HSE06 on r2SCAN+rVV10 geometries run on free-standing (101) slab of polar orthorhombic (Pca21) Hf0.5Zr0.5O2 with 8 cation layers, polarization parallel to c, Hf and Zr on alternate planes, +1.5% in-plane biaxial strain, 1 × (OH⁻ added at the polarization's positive face, H⁺ added at its negative face) per 38 Å² cell (remark: not checked against measurements; sensitive to the arrangement of H) finished: vacuum level at the polarization's positive face minus that at its negative face = 1.75 eV